Calculated properties

We ran DD-RSH-CAM on a substitutional Pd impurity at the Ta site (PdTa) in ferroelectric LiTaO3 in R3c, rhombohedral (remark: less sure for a partly filled d or f shell; a charge may not be stable) and found that its (-/2-) charge transition level above the VBM is 3.51 eV, its (-/2-) charge transition level below the CBM is 3.03 eV, its (2-/3-) charge transition level above the VBM is 3.57 eV, its (2-/3-) charge transition level below the CBM is 2.97 eV, its (3-/4-) charge transition level above the VBM is 5.66 eV and its (3-/4-) charge transition level below the CBM is 0.88 eV.
We ran r2SCAN molecular dynamics on a lattice Te atom given an initial recoil energy in Sb2Te3 (tetradymite structure, bonded to 3 Sb, 140-atom cell at 0 K, at r2SCAN+rVV10's lattice) (remark: not checked against measurements; the damage lies in a narrow window, as a stronger kick left none) and found that its lowest threshold displacement energy for any lasting damage, of 12 directions tried is 7.93 eV.
When polar orthorhombic (Pca21) HfO2 with Sr on 6.25% of the cation sites and W on 6.25% of the cation sites (stress-free, one quasi-random Hf28Sr2W2O64 cell, uniform polarization reversal with the polar and spacer layers swapping roles) is calculated with HSE06 on r2SCAN+rVV10 geometries (remark: another path to the same state is lower), the computed energy gap (at the transition state) is 4.28 eV.
When the band of the rock of CH3 bonded to O (4 modes per cell) at the reacting site after the step N-H* + Si(nPr)(OMe)3 → N-Si(nPr)(OMe)2* + MeOH on β-Si3N4(0001) surface terminated with 6.0 NH2 and 6.0 NH per nm² (1.5 nm² cell) is calculated with DFT (PBEsol) (remark: such values missed their lab check in r2SCAN+rVV10; the product may have lower forms), the intensity-weighted average harmonic wavenumber is 1155 cm-1.
We ran r2SCAN on HSE06 geometries on a substitutional Br impurity at the O site (BrO) in monoclinic HfO2 (charge +2, spin 1/2, on the O site with 3 Hf at a mean 2.08 Å, about C1 symmetry, nucleus: O with 3 Hf at 2.09 to 2.16 Å, 4.42 Å from the atom with the most spin) (remark: this charge is never the stable one; in a test radical the isotropic part was over 25% off the all-electron value) and found that its ¹⁷O isotropic hyperfine coupling constant is -6.73 MHz and its electron–nuclear dipolar coupling constant T for ¹⁷O (A∥ = A_iso + 2T) is -6.14 MHz.
When a Zn atom (with a share of the trapped electrons; neighbours O at 1.96, 2.00 and 2.05 Å; nearest metal Ga at 2.49 Å; 1.58 Å from the defect) at an O vacancy (charge 0; the missing O was bonded to 2 Ga and 1 Zn; nearest metals Ga at 1.5 Å, Ga at 1.6 Å, Zn at 1.6 Å, Zn at 3.7 Å and Ga at 3.8 Å) in amorphous gallium-zinc oxide (2:1 Ga:Zn) is calculated with r2SCAN ΔSCF (remark: not checked against measurements; a learned potential made the glass), the Zn 2p XPS binding energy shift vs. the mean over Zn atoms in the defect-free film is 0.37 eV.
We ran r2SCAN ΔSCF on r2SCAN+rVV10 geometries on an O atom (bonded to H and O; donating an H bond to F) of intact adsorbed H2O2 on amorphous Al2O3 with 7.2 F per nm² (coverage 0.90 per nm²) (remark: its lab check passed, but had no case like this; one small patch, and a learned potential made the glass; the surface is metastable, as it has a lower form; a bond of the surface opens; less sure, as electrons probably drifted into a level that the hole pulls down) and found that its O 1s core-level binding energy (CLBE, from the surface's pre-adsorption vacuum level, aligned to one measured peak) is 541.16 eV, its ΔBE(O 1s) vs. the substrate peak is 3.44 eV and its final-state term of ΔEB(O 1s) relative to the substrate peak is 1.25 eV.
When B out-diffusion at the Mo(100) surface (1.3 B atoms/nm², from its most stable site 2.15 to 4.3 Å deep to that up to 2.15 Å deep) is calculated with BEEF-vdW on rescaled rev-vdW-DF2 geometries (remark: not checked against measurements; not the effective barrier, as the route passes a lower minimum that would trap the atom), the transition-state energy relative to the initial state, excluding zero-point energy is 1.42 eV.
When the reaction Al(CH3)3* → Al(CH3)2* + CH3* on Al-terminated θ-CuAl2(001) precovered with 6.8 I per nm² (1.46 nm² cell) is calculated with RPBE//rev-vdW-DF2 (remark: the surface itself rearranges; the layer rearranges into a higher form than its reference, and a lower one may exist; only an estimate, as no saddle converged; the reactant is unbound in this method, so this means little), the activation barrier relative to the adsorbed reactant is 1.25 eV.
When atomic silicon occupying a subsurface interstice of aluminum/ruthenium-terminated RuAl(110) (1.3 Si atoms/nm², most stable site 2.15 to 4.3 Å deep) is calculated with BEEF-vdW on rescaled rev-vdW-DF2 geometries (remark: the same calculation in rev-vdW-DF2 missed its lab check on pure metals; metastable, as a structure with a displaced host atom lies over 1 eV lower), the absorption energy (Si taken from solid Si, negative if exothermic) is 3.67 eV and the E_rel with respect to Si_ads is 4.65 eV.
When a Ga atom (with a share of the trapped electrons; neighbours O at 1.92, 1.95, 2.00 and 2.01 Å; nearest metal Ga at 2.53 Å; 1.65 Å from the defect) at an O vacancy (charge 0; the missing O was bonded to 3 Ga; nearest metals Ga at 1.5 Å, Ga at 1.6 Å, Ga at 2.3 Å, Ga at 3.4 Å and Ga at 3.4 Å) in amorphous gallium-zinc oxide (5:1 Ga:Zn) is calculated with DFT (r2SCAN) (remark: such values missed their lab check; a learned potential made the glass), the C_Q (e²qQ/h) of ⁷¹Ga is -17.4 MHz and the ηQ is 0.47.
When a Ga atom (with a share of the trapped electrons; neighbours O at 1.83, 2.02 and 2.05 Å; nearest metal Zn at 2.37 Å; 1.56 Å from the defect) at an O vacancy holding one H (charge -1; as H on metal; the missing O was bonded to 2 Ga and 1 Zn; nearest metals Ga at 1.6 Å, Zn at 1.7 Å, Ga at 1.9 Å, Ga at 2.9 Å and Zn at 3.4 Å) in a-InGaZnO (In:Ga:Zn = 1:3:2) is calculated with HSE06 on r2SCAN geometries (remark: such values missed their lab check; a learned potential made the glass; it may ionize in a larger cell; metals trap two of the electrons, and in HSE06 such forms are almost never as stable as charge +1), the C_Q (e²qQ/h) of ⁷¹Ga is -44.9 MHz and the ηQ is 0.17.
When P21/c Hf0.25Zr0.75O2 with 6.25% of the cations replaced by Ca, charge-balanced by O vacancies at 3.12% site concentration (stress-free, one quasi-random Zr23Hf7Ca2O62 cell) is calculated with DFT-LDA (remark: not checked against measurements), the total energy relative to the ferroelectric orthorhombic phase (Pca21) is -29.6 meV per formula unit.
When a gain peak (mostly the antisymmetric deformation of CH3 bonded to N; the higher in wavenumber of 2 such) in the infrared difference spectrum (after less before, reacting groups only, field normal to the surface, 20 cm-1 line width) of the step Si-H* + Hf(NEtMe)4 → Si-Hf(NEtMe)3* + HNEtMe on hydrogen-terminated silicon (100)-(2×1) with one hydrogen atom at each end of every dimer (1.2 nm² cell) is calculated with r2SCAN+rVV10 (remark: the product may have lower forms), the harmonic vibrational frequency is 1496 cm-1.
When the reaction Y* + 3 F* + pyridine(g) → Y vacancy + YF3(py)(g) (py = pyridine) at a top Y atom (originally bonded to 3 O and 3 F) on fluorinated bixbyite Y2O3(111), with 3.1 F per nm² (1.94 nm² cell) is calculated with HSE06-D3(BJ)//r2SCAN+rVV10 (remark: not checked against measurements), the overall reaction energy, normalised to the number of atoms removed is 7.08 eV.
We ran harmonic transition-state theory on r2SCAN+rVV10//rev-vdW-DF2 on the decomposition of adsorbed MoOCl4 to adsorbed MoOCl3 and adsorbed Cl on silicon-terminated tetragonal MoSi2(112) with 16.9 extra silicon atoms preadsorbed per square nanometer (1.24 nm² cell) (remark: the same calculation in rev-vdW-DF2 missed its lab check on clean surfaces' barriers; the surface itself rearranges; the layer rearranges into a lower form than its reference; the layer has a lower arrangement that the search missed; the barrier may be too high, as the path starts above the reactants' lowest state; the saddle has no imaginary mode on a rigid slab; counts from the reactant's rearranged layer; the saddle is mainly another motion than the bond's breaking; may be too fast, as any rise to the separated fragments isn't counted) and found that its log10 of the forward rate coefficient in s⁻¹ at 200 °C is 6.9, its log10 of the forward rate coefficient in s⁻¹ at 300 °C is 8.1 and its log10 of the forward rate coefficient in s⁻¹ at 400 °C is 9.0.